Fe3Al2Si3 in P-4n2 by r²SCAN -> net spin moment 0.00 μ_B/atom
BaTa2Se4 in Pbcm, #57 by optB88-vdW -> ρ 7.66 g/cm3, decomposition energy ΔEd (compound minus competing phases) 35 meV/atom
Ta9N4 in R-3m, (01-12) surface by r²SCAN -> workfunction 3.81 eV
NaLiZnSiTe4 in I-4, #82 by HSE06 -> computed band gap Eg 2.44 eV
Ni2AlTaO6 in R3, (10-17) surface by r²SCAN+U -> surface energy per unit area 1.25 J m⁻²
Sr2ThSi4O12 in P4/nbm, #125 by PBEsol -> modulus of elasticity in shear 59 GPa, elastic modulus (E) 152 GPa
Ni2Pt7 in Immm, #71, (0 1 9) slab by r²SCAN -> workfunction 5.44 eV
CuPt3O4 in Pmmm, #47 by r²SCAN -> bulk elastic modulus 191 GPa
Y2FeIr5B2 in P4/mbm by r²SCAN -> bulk elastic modulus 221 GPa
PbMg3Ti4O12 in R-3, #148, (0001) slab by r²SCAN -> E_vac − E_VBM 5.51 eV
Ra3Ge4Se in I4/mcm, #140 by r²SCANh -> computed minimum direct band gap 1.35 eV, computed electronic band gap Eg with SOC included 1.36 eV, ρ 6.41 g/cm3, decomposition energy ΔEd (compound minus competing phases) -19 meV/atom
ThSbF in P-6m2 by r²SCAN+rVV10 -> ρ 9.04 g/cm3, decomposition energy ΔEd (compound minus competing phases) 22 meV/atom, E_coh per atom 5.83 eV atom⁻¹, DOS at EF 0.04 per eV per atom